Calculated properties

According to DFT-r2SCAN, Li2RhGe in F-43m has a theoretical density of 6.07 g/cm^3, a cohesive energy of 3.64 eV/atom and a density of states at the Fermi level of 0.402 per eV per atom.
According to DFT-r2SCAN, MoMnAs2 in Pmn21 has a theoretical density of 7.75 g/cm^3, a formation energy with respect to competing phases of 34 meV atom⁻¹, a cohesive energy of 3.99 eV/atom and a density of states at the Fermi level of 0.25 per eV per atom.